Simulation summary

We ran DFT (PBEsol) on LiGaTe$_2$ (lithium gallium ditelluride) in R-3m and found that its phonon-limited resistivity at 300 K is 141.3 μΩ cm.
We ran r2SCAN+D3(BJ) on Cs2SnBrCl3I2 in Fmm2 (+3% biaxial strain in the (100) plane) and found that its lowest optical phonon at the zone centre (negative if imaginary) is 16.59 cm⁻¹, its mean electronic relative permittivity is 3.425 and its long-wavelength refractive index (mean over directions) is 1.851.
We ran BEEF-vdW on CoPtSi4 in P4/mmm (at 6 GPa) and found that its volume is 14.0 Å³/atom.
We ran AM05 on the Cu-Au-Ag compound Cu$_2$Au$_2$Ag in C2/c and found that its density of states within about 0.4 eV of the Fermi level is 0.278 states/eV per atom.
We ran PET-MAD-S 1.6 (machine-learned potential) on the Nb-Cu compound NbCu in Pmmn (remark: doubtful: it relaxed to a cell whose proportions differ from the given one's by over 8%) and found that its lowest optical phonon at the zone centre (negative if imaginary) is 120.0 cm⁻¹.
When Fr$_3$At$_2$IBr$_3$Cl$_3$ in Cm is calculated with r2SCAN meta-GGA (remark: without LO-TO splitting), the highest zone-center phonon frequency is 234 cm-1.
We ran HSE06 hybrid DFT on ordered GaAlTe$_{1.5}$Se$_{1.5}$ in Cm (lattice parameters set to Ga$_2$Al$_2$Te$_3$S$_3$ values) and found that its theoretical band gap is 1.65 eV.
When ZrCo$_3$B (zirconium cobalt boride) in Pm-3m (lattice parameters set to ZrRh$_3$B values) is calculated with HSE06 hybrid DFT (remark: without LO-TO splitting), the highest zone-center phonon frequency is 546 cm-1.
We ran DFT (PBEsol) on ZrPdP (zirconium palladium phosphide) in P-62m and found that its phonon-limited resistivity at 300 K is 108.0 μΩ cm.
We ran optB88-vdW on ZrSnSiGeO$_7$ in P1 (remark: doubtful: it includes the strain energy of another functional's geometry) and found that its formation energy is -2.58 eV/atom.
When MgScTiCSn in Pmmm (ε = +2.25% along [010], all other strain components zero) is calculated with r2SCAN meta-GGA, the mean distance to the nearest neighbour is 2.370 Å, the shortest distance from Ti to its first shell of neighbours is 2.139 Å and the longest distance from Ti to its first shell of neighbours is 2.139 Å.
When NbO$_2$ (niobium(IV) oxide) in Pa-3 is calculated with HSE06 hybrid DFT, the lowest optical phonon at the zone centre (negative if imaginary) is -197.4 cm⁻¹.